1. missing oxygen atom in the amorphous Ga2O3 network, 180-atom sample no. 5, Fermi level at the conduction band minimum, against ½O2: HSE06 (relaxed in HSE06) (remark: a learned potential made the glass; not checked against measurements; corrected for the glass's own relaxation) formation energy at the most stable site in charge state +2 3.19 eV, formation energy at the most stable site in charge state 0 2.74 eV
2. a-In-Ga-O (In:Ga = 1:1) containing an H_i defect, 180-atom sample no. 7, Fermi level at the conduction band minimum, against ½H2: HISS (remark: a learned potential made the glass; not checked against measurements) formation energy at the most stable site in charge state +1 -1.06 eV, formation energy at the energetically preferred site for net charge -1, taking only the hydride form for the -1 state 0.62 eV
3. interstitial H in amorphous Ga-Zn oxide (Ga:Zn = 2:1), 168-atom sample no. 4, Fermi level at the conduction band minimum, against ½H2: r²SCAN (remark: a learned potential made the glass; not checked against measurements; includes a lasting rearrangement of the glass) defect formation energy at the lowest-energy site (q = -1, OH beside two trapped electrons) 0.27 eV
4. a-In-Ga-O (In:Ga = 3:1) containing an H_i defect, 180-atom sample no. 7, Fermi level at the conduction band minimum, against ½H2: HSE06 (relaxed in HSE06) (remark: a learned potential made the glass; not checked against measurements; includes a lasting rearrangement of the glass) defect formation energy at the lowest-energy site (q = -1, OH beside two trapped electrons) 0.32 eV
5. interstitial H in a-InGaZnO4 cooled at a rate of 270 K ps⁻¹, 168-atom sample no. 6, Fermi level at the conduction band minimum, against ½H2: DD-PBE0 (remark: a learned potential made the glass; not checked against measurements) formation energy at the most stable site in charge state +1 -0.82 eV, formation energy at the energetically preferred site for net charge -1, taking only the hydride form for the -1 state 0.29 eV
6. V_O defect in amorphous In-Ga-Zn oxide, In/Ga/Zn = 4/1/1, 174-atom sample no. 6, Fermi level at the conduction band minimum, against ½O2: r²SCAN (remark: a learned potential made the glass; not checked against measurements) formation energy at the most stable site in charge state +2 1.49 eV, formation energy at the most stable site in charge state 0 2.45 eV
7. H interstitial in amorphous In-Ga-Zn-O (In:Ga:Zn = 1:1:2), 162-atom sample no. 1, Fermi level at the conduction band minimum, against ½H2: HSE06 (relaxed in HSE06) (remark: a learned potential made the glass; not checked against measurements) formation energy at the most stable site in charge state +1 -0.82 eV, formation energy at the energetically preferred site for net charge -1, taking only the hydride form for the -1 state 0.58 eV
8. oxygen vacancy (V_O) in amorphous indium gallium oxide with In:Ga = 1:2, mean over samples, Fermi level at the conduction band minimum, against ½O2: HSE (remark: a learned potential made the glass; not checked against measurements) formation energy at the most stable site in charge state +2 2.32 eV, formation energy at the most stable site in charge state 0 2.58 eV
9. oxygen vacancy (V_O) in amorphous indium zinc oxide with In:Zn = 1:1, mean over samples, Fermi level at the conduction band minimum, against ½O2: HSE (remark: a learned potential made the glass; not checked against measurements) formation energy at the most stable site in charge state +2 1.50 eV, formation energy at the most stable site in charge state 0 2.25 eV
10. a-Ga-Zn-O (Ga:Zn = 1:2) containing an H_i defect, 156-atom sample no. 5, Fermi level at the conduction band minimum, against ½H2: HSE06 (relaxed in HSE06) (remark: a learned potential made the glass; not checked against measurements; includes a lasting rearrangement of the glass) defect formation energy at the lowest-energy site (q = -1, OH beside two trapped electrons) -0.48 eV
11. H interstitial in amorphous In-Ga-Zn-O (In:Ga:Zn = 3:2:1), 174-atom sample no. 1, Fermi level at the conduction band minimum, against ½H2: HSE06 (relaxed in HSE06) (remark: a learned potential made the glass; not checked against measurements; includes a lasting rearrangement of the glass) defect formation energy at the lowest-energy site (q = -1, OH beside two trapped electrons) -0.11 eV
12. interstitial H in amorphous In-Ga-Zn oxide (In:Ga:Zn = 3:1:1), 168-atom sample no. 2, Fermi level at the conduction band minimum, against ½H2: HSE (remark: a learned potential made the glass; not checked against measurements; the trap may ionise in a larger cell) defect formation energy at the lowest-energy site (q = -1, OH beside two trapped electrons) 0.45 eV